- W_Ga accompanied by added H near the interface of an a-SiO₂ layer on a-InGaZnO₄ (model #2), 1.8 Å deep in a-InGaZnO₄, measured from interface 1: HISS (remark: one site in one model; a metastable level in HSE06; the glass itself may hold the carrier; the passivant doesn't stay bonded at the defect; includes a wider rearrangement of the stack; an unsure charge correction; not checked against measurements) trap energy ET − EV for the +3/+2 transition, with respect to the a-InGaZnO₄ valence band 2.83 eV